DFT results

Compound & Symmetry & Case & Functional & Remark & Result \\
\hline
Lu2Se3 & R-3m & - & HSE06+D3(BJ) & - & computed minimum direct band gap 3.036 eV; median photon energy of the optical transitions 6.022 eV \\
BaPtIrGa2 & I-4m2 & - & DFT-LDA & - & computed bandgap 0.0 eV \\
MgPb3SnTe5 & R3m & R3m order with 21% unlike pairs & r2SCAN meta-GGA & - & mean atomic volume 33 A^3/atom \\
Sr2RuZrO6 & P4/mmm & - & DFT (PBEsol) & doubtful & largest single-site spin moment (m_max) 1.242 μ_B \\
HfNb2Si2C5 & R3m & - & r2SCAN meta-GGA & - & N(E) within ~0.2 eV of E_F 0.345 states/eV per atom \\
MgCd3Zn2S6 & P3m1 & - & TASK & - & electron effective mass m* 0.28 m₀ \\
GdLu5N6 & C2/m & - & r2SCAN meta-GGA & - & largest single-site spin moment (m_max) 6.937 μ_B \\
RhNiCu5 & Cm & - & PET-OMat-S (machine-learned potential) & without LO-TO splitting & highest optical phonon frequency at Γ 257 cm⁻¹ \\